Simulation summary

melt-quenched amorphous InGaZnO$_{4}$ (quench rate 3 K/ps), O atom (bonded to 3 In and 1 Ga at 1.87 to 2.43 Å), melt-quench model no. 2, without defects / LAK on r²SCAN geometries (remark: such values missed their lab check; a learned potential made the glass) / oxygen-17 quadrupolar coupling C_Q: -2.43 MHz